Calculated properties

[r2SCAN] Cu15Al4Sn (P4/m, tetragonal): root-mean-square Fermi velocity = 9.61 10⁵ m/s, plasma frequency along a = 7.16 eV, plasma frequency along b = 7.16 eV, plasma frequency along c = 7.38 eV
[r2SCAN] SrIr2Al9 (I41/amd, tetragonal): root-mean-square Fermi velocity = 3.23 10⁵ m/s, plasma frequency along a = 1.93 eV, plasma frequency along b = 1.93 eV, plasma frequency along c = 3.70 eV
[r2SCAN] orthorhombic nickel germanide (Pnma, orthorhombic): root-mean-square Fermi velocity = 7.02 10⁵ m/s, plasma frequency along a = 5.23 eV, plasma frequency along b = 5.48 eV, plasma frequency along c = 4.77 eV
[r2SCAN] Ni2InGe (P21/m, monoclinic): root-mean-square Fermi velocity = 7.33 10⁵ m/s, plasma frequency along a = 7.19 eV, plasma frequency along b = 4.93 eV, plasma frequency along c = 5.71 eV
[r2SCAN] ThCr2Si2-type LaCo2Si2 (I4/mmm): root-mean-square Fermi velocity = 3.58 10⁵ m/s, plasma frequency along a = 3.21 eV, plasma frequency along b = 3.21 eV, plasma frequency along c = 4.02 eV
[r2SCAN] MnRhBe2 (Fm-3m, cubic): root-mean-square Fermi velocity = 7.75 10⁵ m/s, plasma frequency along a = 6.06 eV, plasma frequency along b = 6.06 eV, plasma frequency along c = 6.06 eV
[r2SCAN] L12 FeNi3 (Pm-3m): root-mean-square Fermi velocity = 5.68 10⁵ m/s, plasma frequency along a = 6.86 eV, plasma frequency along b = 6.86 eV, plasma frequency along c = 6.86 eV
[r2SCAN] Mn3Co3Ga2 (Pmmm, orthorhombic): root-mean-square Fermi velocity = 3.68 10⁵ m/s, plasma frequency along a = 4.20 eV, plasma frequency along b = 3.84 eV, plasma frequency along c = 3.79 eV
[r2SCAN] SrCu2Al3 (P6/mmm, hexagonal): root-mean-square Fermi velocity = 8.56 10⁵ m/s, plasma frequency along a = 5.32 eV, plasma frequency along b = 5.32 eV, plasma frequency along c = 5.28 eV
[r2SCAN] Mn5Al8 (I-43m, cubic): root-mean-square Fermi velocity = 1.60 10⁵ m/s, plasma frequency along a = 1.32 eV, plasma frequency along b = 1.32 eV, plasma frequency along c = 1.32 eV
[r2SCAN] CaTi4Rh5 (P4/mmm): root-mean-square Fermi velocity = 2.72 10⁵ m/s, plasma frequency along a = 3.52 eV, plasma frequency along b = 3.52 eV, plasma frequency along c = 1.53 eV
[r2SCAN] Lu2MgNi9 (R3m): root-mean-square Fermi velocity = 2.69 10⁵ m/s, plasma frequency along a = 3.42 eV, plasma frequency along b = 3.42 eV, plasma frequency along c = 2.33 eV
[r2SCAN] FeAl5 (I4/mcm, tetragonal): root-mean-square Fermi velocity = 3.78 10⁵ m/s, plasma frequency along a = 2.43 eV, plasma frequency along b = 2.43 eV, plasma frequency along c = 3.11 eV
[r2SCAN] UIr3 (Pm-3m, cubic): root-mean-square Fermi velocity = 3.67 10⁵ m/s, plasma frequency along a = 4.48 eV, plasma frequency along b = 4.48 eV, plasma frequency along c = 4.48 eV
[r2SCAN] Mn3Co4Al (Im-3m, cubic): root-mean-square Fermi velocity = 3.73 10⁵ m/s, plasma frequency along a = 4.04 eV, plasma frequency along b = 4.04 eV, plasma frequency along c = 4.04 eV
[r2SCAN] Sc6Co16Si7 (Fm-3m, cubic): root-mean-square Fermi velocity = 1.18 10⁵ m/s, plasma frequency along a = 1.44 eV, plasma frequency along b = 1.44 eV, plasma frequency along c = 1.44 eV
[r2SCAN] TcAl6 (Cmcm, orthorhombic): root-mean-square Fermi velocity = 5.45 10⁵ m/s
[r2SCAN] VNi15Al4 (P4/m): root-mean-square Fermi velocity = 1.96 10⁵ m/s, plasma frequency along a = 2.32 eV, plasma frequency along b = 2.32 eV, plasma frequency along c = 2.76 eV
[r2SCAN] RhIr2 (Immm, orthorhombic): root-mean-square Fermi velocity = 6.46 10⁵ m/s, plasma frequency along a = 9.12 eV, plasma frequency along b = 7.98 eV, plasma frequency along c = 8.49 eV
[r2SCAN] MnCo4Ge6 (I-42m, tetragonal): root-mean-square Fermi velocity = 3.92 10⁵ m/s
[r2SCAN] Co2FeSi (Fm-3m, cubic): root-mean-square Fermi velocity = 9.98 10⁵ m/s, plasma frequency along a = 6.30 eV, plasma frequency along b = 6.30 eV, plasma frequency along c = 6.30 eV
[r2SCAN] CaAl3 (P63/mmc, hexagonal): root-mean-square Fermi velocity = 5.48 10⁵ m/s, plasma frequency along a = 4.07 eV, plasma frequency along b = 4.07 eV, plasma frequency along c = 4.48 eV
[r2SCAN] Ca2Rh2Al (Immm): root-mean-square Fermi velocity = 6.38 10⁵ m/s, plasma frequency along a = 5.78 eV, plasma frequency along b = 4.57 eV, plasma frequency along c = 3.52 eV
[r2SCAN] Fe3Ni4Ga (I4/mmm, tetragonal): root-mean-square Fermi velocity = 5.58 10⁵ m/s, plasma frequency along a = 5.94 eV, plasma frequency along b = 5.94 eV, plasma frequency along c = 6.08 eV